Compound & Symmetry & Case & Method & Remark & Result \\
\hline
Nb(SiH$_3$)Cl$_4$⁻(g) → Nb(SiH$_3$)Cl$_3$(g) + Cl⁻(g) & - & - & ωB97M-V//ωB97X-D3(BJ) & not checked against measurements & fragmentation energy at 0 K 2.61 eV \\
Fe on S's site in free-standing monolayer 2H-MoS2 & - & - & r²SCAN+rVV10 & such values missed their lab check & (+/0) charge transition level above the VBM 0.63 eV; (+/0) charge transition level below the CBM 1.14 eV; CTL (+1/0) w.r.t. vacuum -5.53 eV; (0/-) charge transition level above the VBM 1.62 eV; (0/-) charge transition level below the CBM 0.15 eV; CTL (0/-1) w.r.t. vacuum -4.54 eV \\
zinc-blende GeSi & - & Re replacing Ge, ordered model, charge -1, no free-carrier scattering, 1e20 defects/cm³ & PBEsol (partly with r²SCAN force constants) + T-matrix and Boltzmann transport & the same calculation in r2SCAN missed its lab check on dopants that give free carriers; the real, disordered material conducts heat much less well & average phonon-defect scattering rate at 0.5 THz due to force-constant changes only 0.012 ns⁻¹; average phonon-defect scattering rate at 1 THz due to force-constant changes only 0.19 ns⁻¹; average phonon-defect scattering rate at 1.5 THz due to force-constant changes only 1.1 ns⁻¹; average phonon-defect scattering rate at 2 THz due to force-constant changes only 9.2 ns⁻¹; average phonon-defect scattering rate at 3 THz due to force-constant changes only 46 ns⁻¹; average phonon-defect scattering rate at 4 THz due to force-constant changes only 30 ns⁻¹ \\
L12 Al3Sc & Pm-3m & Zr on Sc's site & DFT (PBEsol) & not checked against measurements & triply degenerate eigenvalue of the elastic dipole tensor (> 0 for dilatation of the crystal) -0.2 eV \\
the reaction Al(CH3)3* → Al(CH3)2* + CH3* on Al-terminated RuAl(100) precovered with 1.9 tmm per nm² & - & 1.07 nm² cell, tmm: trimethylenemethane & optB88-vdW//rev-vdW-DF2 & the same calculation in rev-vdW-DF2 missed its lab check on clean surfaces' barriers & forward barrier E$_a$,fwd, referenced to the adsorbed reactant 1.04 eV; E$_{TS}$ relative to the gas-phase reactant -0.49 eV; transition-state destabilisation relative to the clean surface, both energies referenced to the gas (positive = less stable) 0.07 eV \\
wurtzite-type Al$_{0.83}$Sc$_{0.17}$N with lutetium substituted on 2.08% of the cation sites & - & stress-free, one quasi-random Al39Sc8LuN48 cell & DFT (PBEsol) & the same calculation in r2SCAN+rVV10 missed its lab check & thickness-mode electromechanical coupling coefficient kt² 13.6 % \\
1T-PtS$_2$ monolayer, free-standing, with adjacent upper-face and lower-face S vacancies at minimum separation and one Al atom & - & at the transition state for passing through & r²SCAN+rVV10 & - & absolute out-of-plane displacement from the sheet mid-plane 1.05 angstrom; Al Bader charge 1.96 e; site-projected moment of Al (Hirshfeld scheme) 0.01 μ_B; total magnetic moment 1 μ_B; shortest aluminum–platinum distance 2.29 angstrom; deformation energy of the sheet 1.56 eV \\
amorphous Ga-Zn oxide (Ga:Zn = 1:5) & - & O atom (bonded to 4 Zn; 2.75 Å from the defect) at an O vacancy (charge +2; the missing O was bonded to 4 Zn; nearest metals Zn at 2.3 Å, Zn at 2.7 Å, Zn at 2.8 Å, Zn at 3.4 Å and Zn at 3.7 Å) & DFT (r2SCAN) & not checked against measurements; a learned potential made the glass; without the cell's charged background, about 0.2 eV higher per unit of positive charge; with the core hole its sign may differ & initial-state O 1s core-level shift (CLS) from the mean O binding energy in the defect-free film 0.92 eV; O 1s binding energy shift without final-state effects, relative to the same atom in the absence of the defect 0.75 eV \\
an O vacancy holding two H in amorphous Ga2O3 & - & - & HISS & a learned potential made the glass; not checked against measurements & scatter across sites (one standard deviation) of the lowest single-hop barrier to association of two cation-bound H atoms into H$_2$ in charge state 0 0.28 eV; standard deviation of the minimum single-jump activation energy across sites (H hopping among metals, charge 0) 0.29 eV; std. dev. over sites of the min. single-hop barrier height, 2 H on metals → H on metal + OH, q = 0 0.37 eV \\
non-crystalline InGaZnO$_4$ & - & 10 O atoms (those within 4 Å of the defect) at an O vacancy (charge +2; the missing O was bonded to 1 Ga and 2 Zn; nearest metals Zn at 2.3 Å, Zn at 3.0 Å, Ga at 3.4 Å, Zn at 3.5 Å and Ga at 3.6 Å) & DFT (r2SCAN) & not checked against measurements; a learned potential made the glass; includes a lasting rearrangement of the glass; without the cell's charged background, about 0.2 eV higher per unit of positive charge & initial-state contribution to the mean oxygen 1s binding-energy shift from the same atoms in the absence of the defect 0.02 eV \\
alpha-Al$_2$O$_3$ & - & O vacancy defect, net spin 0 μB at charge 0 and 1 μB at charge -1 & HISS & one charge is never the lowest (negative U); from an extrapolated curve; such barriers missed their lab check, and real ones can be far lower & E$_b$ (Marcus), electron capture, q = 0 0.17 eV \\
gas-phase dissociative electron attachment e⁻ + Te(OH)(OMe) → Te(OH)⁻ + OCH3 & - & - & B2GP-PLYP-D3(BJ)//ωB97X-D3(BJ) & not checked against measurements & E$_{th}$ (thermochemical, 0 K) 0.62 eV \\